Ca2SeSO6 [Pmn21] | RPBE (remark: doubtful: it includes the strain energy of another functional's geometry) | enthalpy of mixing ΔH_mix from the Pnma end members CaSeO3 and CaSO3 5.358 meV atom⁻¹